We ran DFT (r2SCAN) on a ScGa3Al2(001) slab (P4/mmm, tetragonal) and found that its surface energy is 0.82 J/m².

When the (101) surface of Fe4Ni5Al10 (I4/m) is calculated with DFT (r2SCAN), the surface energy is 2.07 J/m².

We ran DFT (PBEsol) on a Ta2ZnC(0001) slab (P-3m1, trigonal) and found that its surface energy is 1.26 J/m².

When the (103) surface of Li7BiS2 (I4/mmm) is calculated with r2SCAN+rVV10, the surface energy is 0.47 J/m².

We ran DFT (r2SCAN) on a Ga5Al4SbAs6P2(100) slab (Imm2, orthorhombic) and found that its surface energy is 0.75 J/m².

When a Hg4Ge23(211) slab (Pm-3n, cubic) is calculated with DFT (r2SCAN) (remark: may be polar), the surface energy is 0.89 J/m².

We ran DFT (r2SCAN) on a Ta3GaSi5(100) slab (C2, monoclinic) and found that its surface energy is 2.26 J/m².

When a KLiAgSbS4(101) slab (P-421m, tetragonal) is calculated with r2SCAN+rVV10, the surface energy is 0.37 J/m².

When the (112) surface of LiLu2BiO6 (P21/c) is calculated with DFT (r2SCAN) (remark: perhaps lowered by a distortion), the surface energy is 1.11 J/m².

We ran DFT (r2SCAN) on the (110) surface of Rh2MnPb (Fm-3m) and found that its surface energy is 1.25 J/m².

We ran DFT (r2SCAN) on an Y3W2SbO12(001) slab (P2, monoclinic) and found that its surface energy is 0.88 J/m².

We ran DFT (r2SCAN) on a CrZr6Br12(10-11) slab (R-3, rhombohedral) (non-spin-polarized) and found that its surface energy is 0.07 J/m².

We ran r2SCAN+rVV10 on a NaGe10MoTe8Se4(10-11) slab (P3m1, trigonal) and found that its surface energy is 0.44 J/m².

When a NiAuGa(110) slab (P4mm, tetragonal) (non-spin-polarized) is calculated with r2SCAN+rVV10, the surface energy is 1.40 J/m².

When the (01-12) surface of CoAl3O6 (R-3c) (no spin) is calculated with r2SCAN+U, the surface energy is 2.62 J/m².

When the (11-1) surface of AgHg2InS4 (Cm) is calculated with r2SCAN+rVV10, the surface energy is 0.39 J/m².

When a GdBe2Ge2(104) slab (I4/mmm, tetragonal) is calculated with DFT (r2SCAN), the surface energy is 0.78 J/m².

We ran DFT (r2SCAN) on a ScPt2(118) slab (I41/amd, tetragonal) and found that its surface energy is 1.87 J/m².

When a Ba3Si6O12N2(0001) slab (P-3, trigonal) is calculated with DFT (r2SCAN), the surface energy is 0.90 J/m².

When the (110) surface of Mg15GaSi15BAs32 (P1) is calculated with DFT (r2SCAN), the surface energy is 0.71 J/m².

We ran DFT (r2SCAN) on a Ca2NiSi3(111) slab (Fmmm, orthorhombic) (non-spin-polarized) and found that its surface energy is 1.05 J/m².

When a Sb(N3)3(102) slab (P-1, triclinic) is calculated with r2SCAN+rVV10, the surface energy is 0.23 J/m².

When the (010) surface of Sc2SiO5 (P-1) is calculated with DFT (r2SCAN), the surface energy is 1.05 J/m².

When a CsHf4Ta2N9(001) slab (P-1, triclinic) is calculated with DFT (r2SCAN), the surface energy is 0.26 J/m².

We ran DFT (r2SCAN) on a BeTiN2(11-20) slab (P3m1, trigonal) and found that its surface energy is 1.87 J/m².

When a NaNbTe2(10-2) slab (P21/m, monoclinic) is calculated with r2SCAN+rVV10, the surface energy is 0.49 J/m².

We ran DFT (r2SCAN) on an OsSi2P4(1-11) slab (P1, triclinic) (remark: may be polar) and found that its surface energy is 1.45 J/m².

We ran r2SCAN+rVV10 on an In2TeS4(110) slab (I4/m, tetragonal) and found that its surface energy is 0.39 J/m².

We ran r2SCAN+rVV10 on the (23-50) surface of AcCl3 (P63/m) and found that its surface energy is 0.34 J/m².

We ran DFT (r2SCAN) on a NiPd5(001) slab (Cmmm, orthorhombic) and found that its surface energy is 1.78 J/m².

We ran DFT (r2SCAN) on a Cu2ThTi2O7(100) slab (Cmcm, orthorhombic) and found that its surface energy is 0.67 J/m².

We ran DFT (r2SCAN) on a KNi2P4(101) slab (I4/mmm, tetragonal) (non-spin-polarized) and found that its surface energy is 0.66 J/m².